- SiH3CH3* → SiH2CH3* + H* on Si-terminated TaSi2(10-12) with 11.8 Si/nm² preadsorbed, simulation cell of 1.53 nm² in the surface plane: rev-vdW-DF2 length of the breaking Si-H bond in the transition state 1.75 angstrom, magnitude of the imaginary vibrational wavenumber at the saddle point, slab kept rigid 366 cm⁻¹, total net Bader charge of the adsorbed species in the TS geometry -0.15 e, ZPE correction to the forward barrier -0.09 eV
- α-cristobalite SiO2(101) with 4.9 single silanols per nm², band of the C-H stretch of CH2 bonded to C and N (the lower in wavenumber of 2 such; one mode per cell) at the reacting site after the step O-H* + SiMe3(NEt2) → O-SiMe2(NEt2)* + CH4, 1.6 nm² cell: r2SCAN+rVV10 (remark: such values missed their lab check in r2SCAN+rVV10; the product may have lower forms) harmonic normal-mode frequency 2976 cm⁻¹, anharmonicity-corrected wavenumber (Morse model) 2840 cm⁻¹, ν̃_harm with H replaced by ²H 2173 cm⁻¹